When a Ti_{Si} center in beta-silicon nitride (charge state -2, S = 1, approximately Cs symmetry) is calculated with PBEsol on HSE06 geometries, the net spin on all the N atoms is 0.39 electrons, the net spin on all the Si atoms is 0.34 electrons and the net spin on all the Ti atoms is 1.27 electrons.
When a N_{i} center in wurtzite zinc oxide [P63mc, no. 186] (q = +2, S = 1/2, approximate Cs symmetry) is calculated with DD-PBE0 on HSE06 geometries (remark: this charge is never the stable one), the net spin on all the N atoms is 0.66 electrons, the net spin on all the O atoms is 0.32 electrons and the net spin on all the Zn atoms is 0.03 electrons.